DFT results

Ga8P7As in Fmm2, neutral As-on-Ga antisite (site 4 of 4), 32-atom cell
functional: HSEsol
calculated widest gap near the Fermi level: 0.583 eV
calculated gap between filled and empty levels: 0.583 eV

S5Se5Sn3Zr2 in P3m1
functional: DD-RSH-CAM
calculated widest gap near the Fermi level: 1.253 eV
calculated gap between filled and empty levels: 1.253 eV

GeNO2 in Pm
functional: HISS
calculated widest gap near the Fermi level: 6.061 eV
calculated gap between filled and empty levels: 6.061 eV

AsCl2Hg2 in C2/m
functional: HSEsol
calculated widest gap near the Fermi level: 2.133 eV
calculated gap between filled and empty levels: 2.133 eV